Simulation summary

| crystal | symmetry | method | bulk modulus B [GPa] |
|---|---|---|---|
| Nb3IrNi2 | P4/mmm | hybrid DFT (HSE06) | 225 |
| orthorhombic Be3HgS2Se2 | Fmm2, no. 42 | DFT (PBEsol) | 78 |
| cubic Ir7Rh | Fm-3m, no. 225 | DFT (PBEsol) | 377 |
| hexagonal NaCdP | P-6m2, no. 187 | PET-OMat-S (machine-learned potential) | 32 |
| CaCu2Sn | P4/mmm | DFT (PBEsol) | 69 |
| Ba4BiTe2Br | I4/mmm | GAM | 22 |
| rhombohedral Sc2ZnSiO6 | R3, no. 146 | rigid-ion Morse (force field) | 162 |
| InAl4P4N | R3m | DFT (PBEsol) | 89 |
| SrGeAs2O8 | C2/m | CAM-B3LYP | 73 |
| tetragonal KNaAl2Si2 | P4mm, no. 99 | DFT (PBEsol) | 29 |
| trigonal Rb2LiIrBr6 | P-3m1, no. 164 | hybrid DFT (HSE06) | 10 |
| trigonal Cd2ZnS2Te | P3m1, no. 156 | PET-OMAD-S (machine-learned potential) | 54 |